| formula | symmetry | method | result |
|---|---|---|---|
| AgSnSbTe3 | P21/m | r2SCAN+rVV10 | avg. Bader charge (Ag) 0.10 e; avg. Bader charge (Sn) 0.71 e; avg. Bader charge (Sb) 0.61 e; avg. Bader charge (Te) -0.47 e |
| SrIn$_2$CrF$_8$ | No. 2 | r2SCAN+U | avg. Bader charge (Sr) 1.73 e; avg. Bader charge (In) 1.54 e; avg. Bader charge (Cr) 1.56 e; avg. Bader charge (F) -0.80 e |
| K$_2$Ni$_3$Te$_4$ | No. 69 | r2SCAN+rVV10 | avg. Bader charge (K) 0.80 e; avg. Bader charge (Ni) 0.03 e; avg. Bader charge (Te) -0.42 e |
| Na$_2$Cu(AsO$_4$)(CO$_3$) | No. 11 | r2SCAN | avg. Bader charge (Na) 0.90 e; avg. Bader charge (Cu) 1.46 e; avg. Bader charge (C) 2.40 e; avg. Bader charge (As) 2.82 e; avg. Bader charge (O) -1.21 e |
| GdZn2 | Imma | r2SCAN | avg. Bader charge (Gd) 1.40 e; avg. Bader charge (Zn) -0.70 e |
| CrAlSi | No. 43 | r2SCAN | avg. Bader charge (Cr) -0.24 e; avg. Bader charge (Al) 1.69 e; avg. Bader charge (Si) -1.46 e |
| CaY2Se2S2 | P2/m | r2SCAN+rVV10 | avg. Bader charge (Ca) 1.51 e; avg. Bader charge (Y) 1.99 e; avg. Bader charge (Se) -1.37 e; avg. Bader charge (S) -1.38 e |
| C15H11F2NO | P-1 | r2SCAN+rVV10 | avg. Bader charge (C) 0.18 e; avg. Bader charge (H) 0.11 e; avg. Bader charge (O) -1.23 e; avg. Bader charge (N) -1.23 e; avg. Bader charge (F) -0.69 e |
| Ag$_7$NbS$_6$ | No. 1 | r2SCAN | avg. Bader charge (Ag) 0.40 e; avg. Bader charge (Nb) 1.87 e; avg. Bader charge (S) -0.78 e |
| V$_2$Mo$_2$Al$_3$ | No. 166 | r2SCAN | avg. Bader charge (V) 0.49 e; avg. Bader charge (Mo) -1.32 e; avg. Bader charge (Al) 0.55 e |
| Hf$_6$IrN | No. 2 | r2SCAN | avg. Bader charge (Hf) 0.80 e; avg. Bader charge (Ir) -2.83 e; avg. Bader charge (N) -1.98 e |
| CaY$_2$Te$_4$ | No. 74 | r2SCAN+rVV10 | avg. Bader charge (Ca) 1.47 e; avg. Bader charge (Y) 1.87 e; avg. Bader charge (Te) -1.30 e |